compound, space group, method, result
Cl6 Cs1 Pb1 Pd1, C2, r2SCAN+rVV10, site moments (Pd) 0.53 μB
Fe4 Ti1 Y1, F-43m, r2SCAN meta-GGA, site moments (Y) -0.43 μB; site moments (Ti) -1.60 μB; site moments (Fe) 2.62 μB